Calculated properties

gas-phase dissociative electron attachment e⁻ + Mo(NtBu)2Br2 → Mo(NtBu)2Br + Br⁻; ωB97M-V//ωB97X-D3(BJ) (remark: not checked against measurements); thermodynamic threshold (T = 0 K): 0.22 eV
the gas-phase dissociative electron attachment e⁻ + BHMe → BH⁻ + CH3; CCSD(T)//ωB97X-D3(BJ) (remark: not checked against measurements); thermodynamic threshold (T = 0 K): 3.32 eV
gas-phase dissociative ionization e⁻ + GeHEt2 → GeEt2⁺ + H + 2 e⁻; PBE0-D3(BJ)//ωB97X-D3(BJ) (remark: not checked against measurements); thermodynamic threshold (T = 0 K): 9.76 eV
dissociative electron attachment to gas-phase HfH3Cl yielding HfH2Cl⁻ + H; CCSD(T)//ωB97X-D3(BJ) (remark: not checked against measurements); thermodynamic threshold (T = 0 K): 2.45 eV
gas-phase dissociative ionization e⁻ + SiMe2(CF3) → SiMe2 + CF3⁺ + 2 e⁻; B2GP-PLYP-D3(BJ)//ωB97X-D3(BJ) (remark: not checked against measurements); thermodynamic threshold (T = 0 K): 11.77 eV
reaction GaH2(NH2)(g) + e⁻ → GaH2⁺(g) + NH2⁻(g) + e⁻; B2GP-PLYP-D3(BJ)//ωB97X-D3(BJ) (remark: not checked against measurements); thermodynamic threshold (T = 0 K): 10.30 eV
dissociative electron attachment to gas-phase Hf(O)H yielding HfO⁻ + H; r2SCAN-D4//ωB97X-D3(BJ) (remark: not checked against measurements); thermodynamic threshold (T = 0 K): 1.68 eV
gas-phase dissociative ionization e⁻ + Zr(OMe)4(OH2) → Zr(OMe)4 + H2O⁺ + 2 e⁻; B2GP-PLYP-D3(BJ)//ωB97X-D3(BJ) (remark: not checked against measurements); thermodynamic threshold (T = 0 K): 12.85 eV
electron-induced cleavage of a free Rh(SiH3)(CO) molecule into neutral Rh(CO), the SiH3⁺ fragment ion and 2 outgoing electrons; CCSD(T)//ωB97X-D3(BJ) (remark: not checked against measurements; some of this molecule's thresholds have a large triples correction); thermodynamic threshold (T = 0 K): 11.08 eV
gas-phase dissociative ionization e⁻ + CrO2Me2 → CrO2Me⁺ (rearranged) + CH3 + 2 e⁻; CCSD(T)//ωB97X-D3(BJ) (remark: not checked against measurements; some of this molecule's thresholds have a large triples correction; spin-contaminated); thermodynamic threshold (T = 0 K): 10.70 eV
gas-phase dissociative ionization e⁻ + RhCp(C4H6) → RhCp + 1,3-C4H6⁺ + 2 e⁻, ligand: butadiene; r2SCAN-D4//ωB97X-D3(BJ) (remark: not checked against measurements); thermodynamic threshold (T = 0 K): 12.14 eV
the gas-phase dissociative ionization e⁻ + AgCl(CO) → Ag(CO) + Cl⁺ + 2 e⁻; PBE0-D3(BJ)//ωB97X-D3(BJ) (remark: not checked against measurements); thermodynamic threshold (T = 0 K): 17.15 eV
gas-phase dissociative ionization e⁻ + IrCp(N2) → IrCp + N2⁺ + 2 e⁻; B2GP-PLYP-D3(BJ)//ωB97X-D3(BJ) (remark: not checked against measurements); thermodynamic threshold (T = 0 K): 17.20 eV
dissociative (e,2e) reaction of gas-phase CrOBr leading to neutral CrBr and the O⁺ ion; ωB97M-V//ωB97X-D3(BJ) (remark: not checked against measurements); thermodynamic threshold (T = 0 K): 18.37 eV
gas-phase dissociative ionization e⁻ + InCl3(thf) → InCl2(thf)⁺ + Cl + 2 e⁻, thf: tetrahydrofuran; r2SCAN-D4//ωB97X-D3(BJ) (remark: not checked against measurements); thermodynamic threshold (T = 0 K): 10.75 eV
gas-phase dissociative electron attachment e⁻ + MeCpH → C5H5⁻ (SMILES [C]1=CC=CC1) + CH3, parent molecule: 1-methylcyclopentadiene; PBE0-D3(BJ)//ωB97X-D3(BJ) (remark: not checked against measurements); thermodynamic threshold (T = 0 K): 3.46 eV
gas-phase ion-pair formation e⁻ + Zr(CF3)(OMe)3 → Zr(OMe)3⁺ + CF3⁻ + e⁻; r2SCAN-D4//ωB97X-D3(BJ) (remark: not checked against measurements); thermodynamic threshold (T = 0 K): 7.39 eV
formation of the MgBr⁺/Cl⁻ ion pair in electron collisions with free MgClBr molecules; CCSD(T)//ωB97X-D3(BJ) (remark: not checked against measurements); thermodynamic threshold (T = 0 K): 8.81 eV
gas-phase dissociative ionization e⁻ + RhMe(CO)4 → RhMe(CO)3⁺ + CO + 2 e⁻; PBE0-D3(BJ)//ωB97X-D3(BJ) (remark: not checked against measurements); thermodynamic threshold (T = 0 K): 8.89 eV
formation of the InI⁺/H⁻ ion pair in electron collisions with free InHI molecules; PBE0-D3(BJ)//ωB97X-D3(BJ) (remark: not checked against measurements); thermodynamic threshold (T = 0 K): 8.99 eV
the gas-phase ion-pair formation e⁻ + GeMe3I → GeMe2I⁺ + CH3⁻ + e⁻; ωB97M-V//ωB97X-D3(BJ) (remark: not checked against measurements); thermodynamic threshold (T = 0 K): 10.05 eV
the gas-phase dissociative ionization e⁻ + SeO2 → SeO⁺ + O + 2 e⁻; PBE0-D3(BJ)//ωB97X-D3(BJ) (remark: not checked against measurements); thermodynamic threshold (T = 0 K): 14.04 eV
negative-ion formation pathway Pb(OH) + e⁻ → OH⁻ + Pb in the gas phase; B2GP-PLYP-D3(BJ)//ωB97X-D3(BJ) (remark: not checked against measurements; an atom's spin-orbit lowering may be too small); thermodynamic threshold (T = 0 K): 1.13 eV
gas-phase dissociative ionization e⁻ + BEt → B + C2H5⁺ + 2 e⁻; ωB97M-V//ωB97X-D3(BJ) (remark: not checked against measurements); thermodynamic threshold (T = 0 K): 11.83 eV
gas-phase dissociative electron attachment e⁻ + Si(NH2)(OMe) → Si(NH2) + OCH3⁻; r2SCAN-D4//ωB97X-D3(BJ) (remark: not checked against measurements); thermodynamic threshold (T = 0 K): 2.94 eV
the gas-phase dissociative electron attachment e⁻ + SOF2 → SOF + F⁻; PBE0-D3(BJ)//ωB97X-D3(BJ) (remark: not checked against measurements); thermodynamic threshold (T = 0 K): 0.65 eV
the gas-phase ion-pair formation e⁻ + Ni(EtCp) → Ni⁺ + EtCp⁻ + e⁻; CCSD(T)//ωB97X-D3(BJ) (remark: not checked against measurements); thermodynamic threshold (T = 0 K): 9.07 eV
gas-phase ion-pair formation e⁻ + GeF(dmamp) → GeF⁻ + dmamp⁺ (rearranged) + e⁻, dmamp: 1-dimethylamino-2-methyl-2-propoxo; PBE0-D3(BJ)//ωB97X-D3(BJ) (remark: not checked against measurements); thermodynamic threshold (T = 0 K): 8.32 eV
gas-phase dissociative electron attachment e⁻ + SiCl3(OiPr) → SiCl2(OiPr) + Cl⁻; r2SCAN-D4//ωB97X-D3(BJ) (remark: not checked against measurements); thermodynamic threshold (T = 0 K): 1.12 eV
Br⁻ production by DEA to gas-phase IrOBr3 with IrOBr2 as the neutral fragment; r2SCAN-D4//ωB97X-D3(BJ) (remark: not checked against measurements); thermodynamic threshold (T = 0 K): -1.38 eV
gas-phase dissociative electron attachment e⁻ + ZnH(OEt) → ZnH + OEt⁻; B2GP-PLYP-D3(BJ)//ωB97X-D3(BJ) (remark: not checked against measurements); thermodynamic threshold (T = 0 K): 2.14 eV
gas-phase ion-pair formation e⁻ + Nb(O)Me → NbO⁺ + CH3⁻ + e⁻; PBE0-D3(BJ)//ωB97X-D3(BJ) (remark: not checked against measurements); thermodynamic threshold (T = 0 K): 9.84 eV